Formula & Symmetry & Case & Functional & Result \\
\hline
ordered Ta0.75Nb0.25C & Cmmm, No. 65 & - & DFT-r2SCAN & density 12.74 g/cm³; energy above competing phases 9 meV/atom; cohesive energy 8.27 eV/atom; states at Fermi level 0.31 per eV per atom \\
Mg3Pt2Al & Fd-3m & - & DFT-r2SCAN & density 7.90 g/cm³; energy above competing phases -24 meV/atom; cohesive energy 4.20 eV/atom; states at Fermi level 0.37 per eV per atom \\
SrAu2Zn4 & Pnma, No. 62 & - & DFT-r2SCAN & density 9.63 g/cm³; energy above competing phases 45 meV/atom; cohesive energy 2.45 eV/atom; states at Fermi level 0.30 per eV per atom \\
KGe3As3 & Pnma, No. 62 & - & DFT-r2SCAN & density 4.24 g/cm³; energy above competing phases 18 meV/atom; cohesive energy 3.27 eV/atom \\
La6ZnSi2 & Immm, No. 71 & - & DFT-r2SCAN & density 5.80 g/cm³; energy above competing phases 30 meV/atom; cohesive energy 4.27 eV/atom; states at Fermi level 0.79 per eV per atom \\
Sb(PO4)(OH) & P-1, No. 2 & - & DFT-r2SCAN & density 3.91 g/cm³; energy above competing phases 50 meV/atom; cohesive energy 4.56 eV/atom \\
ordered CaZr0.75Ti0.25O3 & I4mm, No. 107 & - & r2SCAN+rVV10 & density 4.14 g/cm³; energy above competing phases 135 meV/atom; cohesive energy 6.78 eV/atom \\
BaPt2S3 & P41212, No. 92 & - & DFT-r2SCAN & density 7.20 g/cm³; energy above competing phases 0 meV/atom; cohesive energy 4.88 eV/atom \\
Pd(NO3)2 & P21/c, No. 14 & - & r2SCAN+rVV10 & density 3.63 g/cm³; energy above competing phases -32 meV/atom; cohesive energy 3.81 eV/atom \\
BaCdPF & P4/nmm, No. 129 & - & r2SCAN+rVV10 & density 5.64 g/cm³; energy above competing phases -18 meV/atom; cohesive energy 4.07 eV/atom \\
ordered BaZr0.75Ti0.25O3 & R3m, No. 160 & no spin & r2SCANh & density 6.19 g/cm³ \\
Cu4ZrS4 & I-42m & - & DFT-r2SCAN & density 4.77 g/cm³; energy above competing phases 59 meV/atom; cohesive energy 4.37 eV/atom \\
Ge2Te3 & P-31m, No. 162 & - & optB86b-vdW & density 5.97 g/cm³; energy above competing phases 48 meV/atom; states at Fermi level 0.43 per eV per atom \\
HfRh3B & Pm-3m, No. 221 & - & r2SCAN+rVV10 & density 12.13 g/cm³; energy above competing phases 51 meV/atom; cohesive energy 6.90 eV/atom; states at Fermi level 0.02 per eV per atom \\
BaSiN2 & Cmce, No. 64 & - & r2SCAN+rVV10 & density 5.33 g/cm³; energy above competing phases -134 meV/atom; cohesive energy 5.61 eV/atom \\
Y7Mn8ScTe8O48 & P-1, No. 2 & - & r2SCAN+U & density 5.42 g/cm³; energy above competing phases 7 meV/atom \\